Simulation summary

Calculations on an amorphous HfO₂ surface with a starting OH density of 6.7 nm⁻², of which 6.7 nm⁻² has been replaced by bromine (1.20 nm² cell) with RPBE//r2SCAN+rVV10 (remark: a rebuilt layer, which a real surface needn't reach; one patch of a glass that a learned potential made) yield a shift of the vacuum level from the unmodified surface (against the potential deep in the slab) of 2.04 eV.
With RPBE//r2SCAN+rVV10, we obtain for originally adsorbate-free bixbyite In₂O₃(111) following oxygen-to-chlorine exchange (5.1 O removed per nm², 2 Cl added per O removed) (1.78 nm² cell) (remark: a rebuilt layer, which a real surface needn't reach) a shift of the vacuum level from the unmodified surface (against the potential deep in the slab) of 1.72 eV.
Calculations on the hydroxylated MgO(111) surface (13.1 bridging OH per nm²) after substitution of 1.1 OH per nm² with Cl (0.92 nm² cell) with HSE06//r2SCAN+rVV10 yield a shift of the vacuum level from the unmodified surface (against the potential deep in the slab) of 0.96 eV.
With rev-vdW-DF2//r2SCAN+rVV10, we obtain for a rearranged form of amorphous SiO2 with OH, after adsorbing 4.1 HCl per nm² (1.45 nm² cell) (remark: a rebuilt layer, which a real surface needn't reach; one patch of a glass that a learned potential made) a shift of the vacuum level from the unmodified surface (against the potential deep in the slab) of 0.51 eV.